Computed values

According to r2SCAN, SrNiPtGe (#13) (2 + 2 superlattice) has a formation energy of -0.61 eV atom⁻¹.
At the HSE06 level, Cu₂CdGeSe₂S₂ (#111) (2 + 2 superlattice) shows a formation energy of -0.49 eV atom⁻¹.
At the r2SCAN level, BaSrCd2Sb4 (P4mm) (1 + 1 superlattice) shows a formation energy of -0.73 eV atom⁻¹.
According to HSE06, CuRuAl₂ (#123) (3 + 3 superlattice) (remark: doubtful: it includes the strain energy of another functional's geometry) has a formation energy of -0.58 eV atom⁻¹.